Task: estimate the vdW-DF-cx result for rock-salt RbH (Fm-3m) (+0.75% biaxial strain in the (001) plane) (remark: doubtful: the differences between the cells may be largely numerical noise or rounding).
Answer: effective mass of electrons 0.44 m0

Task: estimate the r2SCAN result for ZnSiN2 (P3m1).
Answer: calculated min. direct gap 0.830 eV

Task: estimate the MACE-MPA-0 (machine-learned potential) result for Pd3Ca2Ba2ZnO8 (P4/mmm) (remark: without LO-TO splitting).
Answer: top zone-centre optical mode 760 cm⁻¹

Task: estimate the PBEsol result for Sn2RbAsBr2 (P-6m2).
Answer: cell parameter a 4.200 Å, lattice constant c 12.21 Å, volumetric mass density 4.966 g/cm^3, average nearest-neighbor distance 3.110 Å, shortest As–neighbor distance in the first coordination shell 2.944 Å and maximum first-shell As–neighbour separation r_max 2.944 Å

Q: What does r2SCAN give for ZrSiC2 (P63mc) (remark: doubtful: it includes the strain energy of another functional's geometry)?
A: The heat of formation is -0.1 eV/atom.

Task: estimate the LDA result for Zn4MgO5 (R3m) (+1% biaxial strain in the (0001) plane).
Answer: effective mass of electrons 0.16 m0

Task: estimate the PBE result for WTiO5 (Pmn21).
Answer: heat of formation -2.5 eV/atom

Q: What does LDA give for AlGaAs2 (F-43m) (remark: doubtful: it includes the strain energy of another functional's geometry)?
A: The energy per atom referenced to the R3m atomic arrangement is 0.021 meV/atom.